Computed values

formula  symmetry  case  method  net moment [μB/atom]  experimental value
EuO  Fm-3m  +1% uniaxial strain along [111], other dimensions held  DFT-PBE  3.48  unstrained EuO (Fm-3m): saturation moment per atom = 3.4 μB (ground state)